Q: What does r2SCAN give for a neutral arsenic monovacancy in Ni2PAs [C2/m] (32-atom cell, from the pure elements) (remark: doubtful: it includes the strain energy of another functional's geometry)?
A: The formation energy is 0.65 eV.

Q: What does SevenNet-0 (machine-learned potential) give for a neutral O vacancy (site 4 of 4) in Ba3HfPb2O9 [P4/mmm] (30-atom cell, from the pure elements)?
A: The formation energy is 2.85 eV.

Q: What does PBEsol give for a neutral germanium monovacancy in GeSi2 [I-4m2] (30-atom cell, Si-rich)?
A: The formation energy is 3.40 eV.

Task: estimate the PBEsol result for a neutral Si vacancy (site 2 of 2) in MoSiC2 [P3m1] (32-atom cell, from the pure elements).
Answer: formation energy 6.52 eV

Q: What does PBEsol give for a neutral lithium monovacancy (site 2 of 2) in Li2TaNbO6 [R3] (40-atom cell, from the pure elements)?
A: The formation energy is 5.16 eV.

Task: estimate the r2SCAN+D3(BJ) result for a neutral oxygen monovacancy (site 2 of 2) in Sc3AlO6 [R3] (40-atom cell, from the pure elements) (remark: doubtful: it includes the strain energy of another functional's geometry).
Answer: formation energy 7.26 eV

Q: What does vdW-DF give for a neutral yttrium monovacancy in YC6 [P6_3/mmc] (42-atom cell, C-rich) (remark: doubtful: it includes the strain energy of another functional's geometry)?
A: The formation energy is -0.14 eV.

Task: estimate the PBEsol result for a neutral indium monovacancy in InAlN2 [Pmc2_1] (32-atom cell, from the pure elements) (remark: doubtful: it includes the strain energy of another functional's geometry).
Answer: formation energy 6.20 eV

Q: What does PET-OMat-S (machine-learned potential) give for a neutral indium-on-gallium antisite in InGaAl2O6 [R3] (40-atom cell, from the pure elements)?
A: The formation energy is 0.98 eV.

Q: What does PBEsol give for a neutral silicon monovacancy (site 2 of 4) in ZrTiSi4 [Amm2] (30-atom cell, from the pure elements)?
A: The formation energy is 1.21 eV.

Q: What does WC give for a neutral nickel monovacancy (3-fold site) in Ni20B6Sn3 [Fm-3m] (29-atom cell, from the pure elements) (remark: doubtful: it includes the strain energy of another functional's geometry)?
A: The formation energy is 1.61 eV.

Task: estimate the r2SCAN result for a neutral magnesium monovacancy in Li2MgPb [P6_3/mmc] (24-atom cell, from the pure elements) (remark: doubtful).
Answer: formation energy 1.09 eV